Computed values

## AuZn2 (space group Pnma), (201) surface
r²SCAN results
vacuum work function: 4.32 eV

## hexagonal N2ScTa (space group No. 194)
r²SCAN results
ρ: 9.83 g/cm3
E_coh: 7.26 eV/atom
N(EF): 0.007 per eV per atom

## hexagonal LiS2V (space group No. 194)
r²SCAN results
maximum magnetic moment on an individual atom: 1.19 μ_B
magnetisation μ0M: 0.00 T
ferromagnetic stabilization energy relative to the lowest competing magnetic order: -70 meV per magnetic atom

## trigonal InRu3Sc2 (space group No. 164)
r²SCAN results
V/N: 16.3 A^3/atom

## tetragonal Ba4PdSb2 (310) (space group No. 122)
r2SCAN+rVV10 results
remark: may be polar
γ_surf: 0.64 J m⁻²

## tetragonal HgPt5Zn4 (space group No. 83)
r²SCAN results
phonon-limited resistivity at 300 K along the most conductive direction (r2SCAN): 3.49 micro-ohm cm
r2SCAN electrical resistivity anisotropy ratio (max/min): 1.62
resistivity due to phonon scattering at 77 K, calculated with Ziman's formula: 0.94 micro-ohm cm
temperature coefficient of resistivity (TCR) due to electron-phonon scattering at 300 K, calculated with r2SCAN: 0.347 % per K
Drude mean free time of electrons at 300 K from the r2SCAN functional: 23.3 fs
unscreened plasma frequency ωp from the r²SCAN functional: 6.70 eV

## tetragonal Be2SSe (space group No. 115), temperature: 300, grain: 20, mass of: S, mass: 79.0
Boltzmann equation in the hybrid HSE06, with S's mass set to 79 results
direction-averaged lattice thermal conductivity κ_lat at 300 K from the HSE06 phonon BTE with one element's atomic mass altered: 117.54 W/mK
phonon thermal conductivity κph in the best heat-conducting direction at 300 K from HSE06 Boltzmann transport, with the mass of one atomic species altered: 119.69 W/mK
smallest principal value of the HSE06 BTE lattice thermal conductivity tensor at 300 K with the mass of one element artificially altered: 113.25 W/mK
ratio of maximum to minimum directional lattice thermal conductivity at 300 K from the Boltzmann transport equation with HSE06 and a modified atomic mass for one element: 1.06
average isotopically pure lattice thermal conductivity at 300 K (BTE, HSE06, atomic mass of one element changed): 228.35 W/mK
mean relative phonon linewidth at 300 K (BTE, HSE06, one element's mass changed): 0.19 %

## rhombohedral MgS4Sb2 (space group No. 166)
r2SCAN+rVV10 results
shear modulus G: 23 GPa
E: 59 GPa